Simulation summary

tetragonal Zr6WPt (I4/mmm), -2.4% strain applied along the [110] axis; AM05; density of states within about 0.2 eV of the Fermi level 1.135 states/eV per atom
rhombohedral CsRbBr2 (R-3m), at 3 GPa; HSE06; computed smallest direct gap 5.875 eV